DFT results

[LAK ΔSCF on r2SCAN geometries] melt-quenched amorphous InGaZnO₄ (quench rate 270 K/ps), O atom (neighbours Zn at 1.85 Å (which has 4 O), Ga at 2.05 Å (6 O), In at 2.07 Å (6 O), Zn at 2.10 Å (6 O); H at 2.22 Å; 2.22 Å from the defect) at interstitial H (charge -1; as H on metal; nearest metals Ga at 1.5 Å, Zn at 2.5 Å, In at 2.6 Å, Zn at 2.9 Å and In at 3.3 Å) (remark: not checked against measurements; a learned potential made the glass; usually not the lowest form at this charge; without the cell's charged background, about 0.2 eV higher per unit of positive charge): core-level O 1s binding-energy shift (relative to its element's mean in the defect-free film) = -0.60 eV